First-principles data

With optB86b-vdW, we obtain for 4-layer GaS with AbbA BccB CbbC AccA stacking (stacking listed bottom to top, anions in uppercase) (remark: not checked against measurements) a calculated band-gap energy of 1.8 eV.
With r2SCAN+rVV10, we obtain for a wurtzite Al0.67Sc0.33N(0001) film sandwiched between Ti-terminated TiN(111) electrodes under short-circuit conditions (8-cation-plane film with zigzag chains of the minority cation, rock-salt TiN strained to the film lattice, abrupt single-domain model, top interface with Mo substituted for the electrode's first-plane metal, P directed toward it) (remark: the same calculation in HSE06 missed its lab check; the electrode is strained by up to 5.6%) a Φ_n (P pointing away from the interface) of 0.68 eV, a Φ_n (P pointing toward the interface) of 1.69 eV, a p-type SBH (polarization away from the interface) of 2.69 eV and an E_F − E_V at the interface that the polarisation points towards of 1.68 eV.
With binary-encounter-Bethe (BEB) theory on G0W0 levels//ωB97X-D3(BJ), we obtain for gaseous Se(OiPr)2 (name: diisopropoxoselenium) (remark: not checked against measurements) a total electron-impact ionization cross section at 70 eV of 25.1 Å², a total electron-impact ionization cross section at 100 eV of 24.5 Å², a total electron-impact ionization cross section at 200 eV of 19.5 Å², a total electron-impact ionization cross section at 500 eV of 11.5 Å² and a total electron-impact ionization cross section at 1000 eV of 6.95 Å².
With DFT-r2SCAN, we obtain for a free-standing (112) slab, 0.68 nm thick, of NbAs (space group I41md) (thickness: 6 atomic layers, non-equivalent faces, top termination: Nb, top-side adsorbate: O (ordered, 3.2 atoms/nm²), T = 300 K, J ∥ [1-10], projection: atomic spheres) (remark: magnetic here, unlike the bulk, perhaps spuriously; functionals differ widely on its moments; very sensitive to the Fermi level) a proportion of the total ballistic conductance G_bal in atomic plane 6 from the top (a plane of arsenic) of 3.8 %.